Simulation summary

IrNiGeSi (space group Pmn21) / SevenNet-l3i5 (machine-learned potential) / shear modulus (VRH average) 39.83 GPa / VRH Young's modulus 110.2 GPa
GdInGa2O6 (space group Cm) / SevenNet-l3i5 (machine-learned potential) / shear modulus (VRH average) 48.28 GPa / VRH Young's modulus 125.7 GPa / Poisson's ratio (Hill) 0.302 / isotropic aggregate V_P 5.125 km/s / polycrystalline shear wave velocity 2.729 km/s / θ_D^el 386.1 K